Computed values

formula & space group & functional & density of states within about 0.2 eV of the Fermi energy [states/eV per atom] & average Fermi velocity [10⁵ m/s] \\
\hline
MgY2Cd & P4mm & HSE06 & 0.741 & 4.631 \\